Q: What does DFT-PBEsol give for boron at the silicon position in beta-silicon nitride (uncharged, spin magnetic moment 1 μ_B) (remark: sensitive to a small gap between the defect's levels)?
A: The on-site IFC of B (softest axis) is 14.1 eV/Å², the middle eigenvalue of the on-site force-constant matrix of B is 21.4 eV/Å² and the on-site spring constant k_max of boron in the direction of greatest stiffness is 21.7 eV/Å².

Q: What does DFT (r2SCAN) give for boron at an interstitial site in rhombohedral indium gallium zinc oxide (R3m, no. 160) (ordered cell, defect charge +3)?
A: The on-site IFC of B (softest axis) is 14.6 eV/Å², the middle eigenvalue of the on-site force-constant matrix of B is 43.3 eV/Å² and the on-site spring constant k_max of boron in the direction of greatest stiffness is 47.7 eV/Å².